Simulation summary

Crystal  Symmetry  Case  expt.  Functional  Resistivity from phonons at 300 K (in the basal plane) [μΩ cm]  Resistivity from phonons at 300 K (along c) [μΩ cm]  Electron-phonon coupling constant λ  Electrons' mean free path at 300 K [nm]
PtAu  P4/mmm, tetragonal  1/1 SL  Au0.5Pt0.5 (alloy): resistivity = 43.5 μΩ cm (quenched single-phase solid solution, approximate maximum near 50% Au)  DFT-r2SCAN  5.236  5.424  0.259  18.69
Sc4InN2S  P-6m2, hexagonal  in the unit cell of Sc4InC2S  -  DFT-r2SCAN  27.10  395.9  0.423  4.615